Cu3Au-type Pd3Sn, substitutional nickel on the palladium site, 1/24 substitution by DFT (r2SCAN) => ΔE_sub 0.74 eV
Sc3RhPt3 in #148 by r2SCAN+rVV10 => electronic density of states near the Fermi level (within about 0.4 eV) 0.469 states/eV per atom
La2AgCu3 in Fmmm, Pd substituting for Ag, 1 in 6 by DFT (r2SCAN) => unit-cell parameter a 7.759 Å, cell parameter along the b axis 8.801 Å, c 15.25 Å, average distance from the dopant site to its 3 nearest neighbors 2.606 Å, change in average atomic volume -0.523 %
ordered Hf0.5Zr0.5Ga in #9, substitutional lead on the gallium site (next to 2 Ga, 3 Hf and 4 Zr), 1/16 substitution by hybrid DFT (HSE06) => electronic density of states near the Fermi level (within about 0.4 eV) 0.413 states/eV per atom
Rb2NiCl5 in #107, (100) facet, slab thickness = 17.6 Å by PET-OMat-S (machine-learned potential) => surface energy γ 0.11 J m-2
TiAl3 in I4/mmm, Au substituting for Al (site 5 of 5), 8.33% Au by HLE17 => electronic density of states near the Fermi level (within about 0.4 eV) 0.537 states/eV per atom
BaSrCdAs2 in Cmc21 by GW (G0W0@r2SCAN) => calculated band gap E_g 1.24 eV
Co3Si in #59, (100) facet, slab thickness = 7.9 Å by WC => magnetic moment 0.93 μ_B/atom